DFT results

When Sr2Ca2SbAsO (space group I4mm) is calculated with r2SCAN+rVV10, the heat capacity per unit mass at constant volume and 298 K is 0.349 J/(g K).
When BaMgTe2O7 (space group Ama2) is calculated with r²SCAN, the heat capacity per unit mass at constant volume and 298 K is 0.395 J/(g K).
When AgTeO3 (space group P21/m) is calculated with r²SCAN, the heat capacity per unit mass at constant volume and 298 K is 0.353 J/(g K).
We ran r²SCAN on cordierite (Mg2Al4Si5O18) and found that its heat capacity per unit mass at constant volume and 298 K is 0.773 J/(g K).
When Cd2Sn2SbP3 (space group C2) is calculated with r2SCAN+rVV10, the heat capacity per unit mass at constant volume and 298 K is 0.272 J/(g K).
When Ba3SeF3 (space group R-3) is calculated with r2SCAN+rVV10, the heat capacity per unit mass at constant volume and 298 K is 0.305 J/(g K).
We ran r²SCAN on Sr6Co(CN2)2N3 (space group P2_12_12) and found that its heat capacity per unit mass at constant volume and 298 K is 0.447 J/(g K).
We ran r²SCAN on NaAlW2O8 (space group C2/c) and found that its heat capacity per unit mass at constant volume and 298 K is 0.399 J/(g K).
We ran r²SCAN on double perovskite Ca2MgTeO6 and found that its heat capacity per unit mass at constant volume and 298 K is 0.576 J/(g K).
When aluminum phosphide (space group P4_2/mnm) is calculated with r²SCAN, the heat capacity per unit mass at constant volume and 298 K is 0.709 J/(g K).
We ran r²SCAN on Zn2GeSiN4 (space group I-42m) and found that its heat capacity per unit mass at constant volume and 298 K is 0.463 J/(g K).
We ran r2SCAN+rVV10 on Cu6TaNbTe8 (space group P-4m2) and found that its heat capacity per unit mass at constant volume and 298 K is 0.228 J/(g K).